Calculated properties

formula & symmetry & method & result \\
\hline
Ag5As & Amm2 & r2SCAN & atomic volume 17.7 Å3/atom \\
MnNpO4 & Cmmm & r2SCAN+U & magnitude of ms(Mn) with SOC 4.01 Bohr magnetons; magnitude of ms(Np) with SOC 1.15 Bohr magnetons; total spin magnetization with SOC 5.92 μB per formula unit \\
Mg4IrIn3 & P4/mmm & r2SCAN & minimum magnesium–iridium bond distance d_min 2.67 angstrom; minimum magnesium–indium bond distance d_min 3.15 angstrom \\
TiSnO3 & I4/m & r2SCAN+rVV10 & titanium 3d occupation number per atom 2.0; centroid of the occupied Ti 3d PDOS (E_VBM = 0) -4.54 eV; tin 5s occupation number per atom 1.6; centroid of the occupied Sn 5s PDOS (E_VBM = 0) -4.16 eV; tin 5p occupation number per atom 1.1; centroid of the occupied Sn 5p PDOS (E_VBM = 0) -3.45 eV \\
MnPd9Sn2 & P4/mmm & r2SCAN & D(EF) 0.58 per eV per atom \\
Rb2Tl2Te3 & C2/m & r2SCAN+rVV10 & DOS(EF) (with SOC) 0.03 per eV per atom \\
Ba3AgAu & P-1 & r2SCAN & plasma frequency ωp 2.30 eV; √⟨v_F²⟩ 3.09 ×10⁵ m/s; ρ0 × λ 30.7 ×10⁻¹⁶ Ω m²; minimum plasma frequency 1.91 eV; plasma frequency along the direction where it is highest 2.77 eV; ρ0λ along the best axis 21.4 ×10⁻¹⁶ Ω m² \\
Y3AlN2 & P63/mmc & r2SCAN & D(EF) 0.34 per eV per atom \\
Fr4AlSbCl12 & P4/mmm & r2SCAN+rVV10 & ⟨q_Bader⟩(Fr) 0.88 e; ⟨q_Bader⟩(Al) 2.47 e; ⟨q_Bader⟩(Sb) 2.34 e; ⟨q_Bader⟩(Cl) -0.69 e \\
Rb2EuCl4 & I4/mmm & r2SCAN+rVV10 shifted to the HSE06 gap & theoretical blueshift of the absorption onset from the bandgap 0.24 eV; photon energy hν at the 10 per micron onset of direct absorption 3.81 eV; α at 589 nm (direct transitions only) 0.00 per μm; ideal solar conversion efficiency of a 0.5 micron thick PV cell without phonon-assisted absorption 5.2 % \\
YCu2S3 & C2/m & r2SCAN & absorption cross section per unit volume of a small sphere in water from 400 to 700 nm 7.1 μm²/μm³; absorption cross section per unit volume of a small sphere in water from 700 to 1350 nm 15 μm²/μm³ \\
BaSnSb & P4/nmm & r2SCAN+rVV10 & imaginary part of the dielectric constant due to interband transitions at 3 eV 7.9; imaginary part of the dielectric constant due to interband transitions at 5 eV 7.4 \\